- CuAu(101)/Sr-terminated SrZrO3(010) interface: r2SCAN+rVV10 (remark: this method failed a lab check: a work of adhesion's change between two substrates) reversible work per unit area to separate the interface into two free surfaces 0.91 J/m², work of adhesion W_ad (at most 2γ_metal) 0.91 J/m², equilibrium wetting angle θ_eq 111 degrees
- cubic ScPtSb(110) deposited on tetragonal PdS(101): r2SCAN+rVV10 work per unit area to separate the interface into two free surfaces 2.22 J/m², shortest interfacial contact distance 2.51 Å, interfacial dipole energy -1.13 eV
- cubic Laves phase PrPt2(100) deposited on cubic FeS2(100): r2SCAN+rVV10 (remark: this method failed a lab check: work of separation) work per unit area to separate the interface into two free surfaces 2.06 J/m²
- rutile RuO2(110) deposited on orthorhombic BaTiO3(100): r2SCAN+rVV10 (remark: this method failed a lab check: work of separation) work per unit area to separate the interface into two free surfaces 1.71 J/m²
- Cu(111)/La2SiO5(100) interface: r2SCAN+rVV10 (remark: this method failed a lab check: a work of adhesion's change between two substrates) reversible work per unit area to separate the interface into two free surfaces 0.91 J/m², work of adhesion W_ad (at most 2γ_metal) 0.91 J/m², equilibrium wetting angle θ_eq 121 degrees
- rhombohedral RbNdSe2(10-11) deposited on tetragonal InGaP2(100) [zincblende (110)]: r2SCAN+rVV10 work per unit area to separate the interface into two free surfaces 0.42 J/m², shortest interfacial contact distance 2.65 Å, interfacial dipole energy -1.54 eV
- P21/m MoTe2(001) on P4/nmm CuMnAs(110): r2SCAN+rVV10 work per unit area to separate the interface into two free surfaces 1.01 J/m², shortest interfacial contact distance 2.55 Å, work function of MoTe2 minus that of CuMnAs 0.67 eV
- monoclinic Ni3Sn4(100) deposited on monoclinic As2Te3(100): r2SCAN+rVV10 (remark: this method failed a lab check: work of separation) work per unit area to separate the interface into two free surfaces 1.57 J/m²
- monoclinic ScNbO4(110) deposited on perovskite GdGaO3(100): r2SCAN+rVV10 work per unit area to separate the interface into two free surfaces 1.98 J/m², shortest interfacial contact distance 1.95 Å, interfacial dipole energy 0.29 eV
- Cmcm NiB(010) on P63/mmc Hf3Al3C5(0001): r2SCAN+rVV10 work per unit area to separate the interface into two free surfaces 3.23 J/m², shortest interfacial contact distance 2.36 Å, work function of NiB minus that of Hf3Al3C5 1.89 eV
- triclinic In4Sn3O12(001) deposited on trigonal BaMg2Sb2(0001): r2SCAN+rVV10 work per unit area to separate the interface into two free surfaces 2.04 J/m², shortest interfacial contact distance 1.90 Å, interfacial dipole energy 1.52 eV
- Fd-3m Bi2Ir2O7(100) on Pm-3m Po(100): r2SCAN+rVV10 work per unit area to separate the interface into two free surfaces 0.98 J/m², shortest interfacial contact distance 2.18 Å, work function of Bi2Ir2O7 minus that of Po -0.26 eV
- anti-Ruddlesden-Popper Ca4P2O(001) deposited on orthorhombic Cd2GeAs4(001): r2SCAN+rVV10 work per unit area to separate the interface into two free surfaces 0.67 J/m², shortest interfacial contact distance 2.34 Å, interfacial dipole energy -1.25 eV
- rhombohedral Sb(0001) deposited on monoclinic Cu2GeS3(010): r2SCAN+rVV10 (remark: this method failed a lab check: work of separation) work per unit area to separate the interface into two free surfaces 0.43 J/m²
- Au(001)/TaSi2(11−21) interface: r2SCAN+rVV10 reversible work per unit area to separate the interface into two free surfaces 2.87 J/m², work of adhesion W_ad (at most 2γ_metal) 2.79 J/m², equilibrium wetting angle θ_eq 0 degrees, interfacial spacing d 1.90 Å
- CsCl-type PrHg(100) deposited on rock-salt NiO(100): r2SCAN+rVV10 (remark: this method failed a lab check: work of separation) work per unit area to separate the interface into two free surfaces 2.63 J/m²
- cubic ScS(100) deposited on α-Ti3AlC2(0001): r2SCAN+rVV10 work per unit area to separate the interface into two free surfaces 2.51 J/m², shortest interfacial contact distance 2.56 Å, work function of ScS minus that of Ti3AlC2 -2.03 eV
- orthorhombic Sr2SnS4(100) deposited on rhombohedral Sb2Te2Se(0001): r2SCAN+rVV10 work per unit area to separate the interface into two free surfaces 0.27 J/m², shortest interfacial contact distance 3.26 Å, interfacial dipole energy -0.23 eV
- cubic LaS(100) deposited on cubic NbRuSb(110): r2SCAN+rVV10 (remark: this method failed a lab check: work of separation) work per unit area to separate the interface into two free surfaces 1.84 J/m²
- marcasite-type NiSb2(010) deposited on orthorhombic AlGaN2(010) [wurtzite (10-10)]: r2SCAN+rVV10 (remark: this method failed a lab check: work of separation) work per unit area to separate the interface into two free surfaces 1.33 J/m²
- Zn(0001)/graphite-type C(0001) interface: r2SCAN+rVV10 (remark: this method failed its lab check) reversible work per unit area to separate the interface into two free surfaces 0.42 J/m², work of adhesion W_ad (at most 2γ_metal) 0.42 J/m², equilibrium wetting angle θ_eq 106 degrees
- Pm-3m HoRh(111) on P4/nmm BaHfN2(001): r2SCAN+rVV10 (remark: this method failed a lab check: work of separation) work per unit area to separate the interface into two free surfaces 1.64 J/m²
- Pbcn W2C(111) on Im-3m W(110): r2SCAN+rVV10 work per unit area to separate the interface into two free surfaces 5.21 J/m², shortest interfacial contact distance 2.21 Å, work function of W2C minus that of W -0.59 eV
- P42/nmc ZrO2(001) on Pbcn CaNb2O6(010): r2SCAN+rVV10 work per unit area to separate the interface into two free surfaces 2.46 J/m², shortest interfacial contact distance 2.09 Å, interfacial dipole energy 0.40 eV